Simulation summary

PBEsol run on Cu2CdSnO4 (P-3m1), under biaxial strain of +1.2% in the (0001) plane (remark: doubtful) finished: N(E) within ~0.2 eV of E_F = 0.431 states/eV per atom
LDA run on In2PSb (R3m) finished: N(E) within ~0.2 eV of E_F = 0.061 states/eV per atom
LDA (VWN) run on CoCu2Al2 (R3m) finished: N(E) within ~0.2 eV of E_F = 0.688 states/eV per atom, degree of spin polarisation around E_F = -36.40 %, max. atomic spin moment m_s = 0.849 μ_B
LDA run on NbV2Si6 (C222) finished: N(E) within ~0.2 eV of E_F = 0.493 states/eV per atom
r2SCAN run on ThPd2Ge2 (I4/mmm) finished: N(E) within ~0.2 eV of E_F = 0.424 states/eV per atom, G_Hill = 48.89 GPa, VRH Young's modulus = 131.3 GPa, elastic stiffness constant C11 = 193.2 GPa, elastic stiffness constant C12 = 95.77 GPa, elastic stiffness constant C13 = 120.0 GPa
PBEsol run on Sr2VSnS6 (P-3m1), P = 3 GPa finished: N(E) within ~0.2 eV of E_F = 0.320 states/eV per atom, degree of spin polarisation around E_F = 90.83 %, max. atomic spin moment m_s = 1.038 μ_B
r2SCAN run on Ti2ZrCN2 (P3m1), +1% [1-100] uniaxial strain finished: N(E) within ~0.2 eV of E_F = 0.373 states/eV per atom, strain energy per atom = 1.378 meV atom⁻¹, uniaxial tensile stress (negative in compression) = 4.280 GPa
r2SCAN run on L12 Pd3Au (Pm-3m), +2% biaxial strain in the (110) plane finished: N(E) within ~0.2 eV of E_F = 1.189 states/eV per atom, strain energy per atom = 9.675 meV atom⁻¹, mean in-plane stress (negative in compression) = 4.904 GPa